Computed values

C3H10N9NaO5 (Pc) by r2SCAN+rVV10 → hole DOS effective mass 9.0 m_0, effective density of states at the valence band edge at 300 K 6.8e+20 cm^-3, ΔE(VB1–VB2) 0.00 eV